Simulation summary

| Compound | Symmetry | System | Method | Remark | Result |
|---|---|---|---|---|---|
| trigonal Rb2SnPbAsBi | #156 | P3m1 configuration, 0% heteroatomic pairs | HSE06 hybrid DFT | - | calculated band-gap energy 0.48 eV |
| TiRuNi3Ga3 | Amm2 | - | DFT (PBEsol) | - | formation energy per atom -0.47 eV per atom |
| rhombohedral InGa6N4As3 | #160 | +1% (0001) biaxial strain | DFT (PBEsol) | - | N(E) within ~0.4 eV of EF 0.116 states/eV per atom; strain energy Es 1.914 meV per atom; average in-plane stress (tensile positive) 1.812 GPa |
| cubic SrPtAl | #198 | - | PET-OMat-S (machine-learned potential) | without LO-TO splitting | highest-frequency Γ mode without LO–TO splitting 318 cm^-1 |
| hexagonal Co4PdPt3 | #187 | at the lattice parameters of Co4Ni3Pd | DFT-LDA | - | N(E) within ~0.2 eV of EF 0.893 states/eV per atom; near-EF spin polarization -54.69 %; highest spin moment of any atom 1.718 Bohr magnetons |
| monoclinic CdZnSnO4 | #10 | - | HSE06 hybrid DFT | - | optical absorption threshold at 10 per micron 3.946 eV; power reflection coefficient at 589 nm 11.74 %; real part of the complex refractive index at 589 nm 2.042; k (589 nm) 0.000; real part of the complex refractive index at 193 nm 2.139; k (193 nm) 0.491 |
| trigonal Ti3IrCo2 | #164 | uniaxial strain ε = +1% along [1-100] | DFT (PBEsol) | - | N(E) within ~0.4 eV of EF 1.008 states/eV per atom; near-EF spin polarization 10.01 %; highest spin moment of any atom 1.154 Bohr magnetons; strain energy Es 0.722 meV per atom; σ (uniaxial, tension positive) 1.888 GPa |
| Hf4Ti2SiGe3 | Amm2 | - | r2SCAN+D3(BJ) | - | N(E) within ~0.2 eV of EF 0.719 states/eV per atom |